| Compound | Space group | System | Functional | Remark | Result |
|---|---|---|---|---|---|
| Ti<sub>3</sub>Pb<sub>2</sub>SrO<sub>9</sub> | Pm, no. 6 | zirconium-on-titanium substitution (ZrTi) (site 2 of 3), site fraction 1/6 | HSE06 | - | computed largest gap near E<sub>F</sub> 3.464 eV; computed occupied-unoccupied gap 3.464 eV |
| MgY2HfO6 | R3 | P substituting for O (site 1 of 2), 1 in 24 | DD-RSH-CAM | doubtful | computed largest gap near E<sub>F</sub> 3.091 eV |